DFT results

r2SCAN+rVV10 predicts that amorphous Al74Li26 oxide (remark: a learned potential made the glass) has a ρ of 2.816 g/cm^3, a Young's modulus of 127 GPa, a ⟨CN_cation⟩ of 4.26, a mean bond length of 1.841 Å and a formation energy per atom of -3.06 eV per atom.

r2SCAN gives amorphous In13Ge16Te71 (at.%) (remark: a learned potential made the glass) a static dielectric constant of 26.2.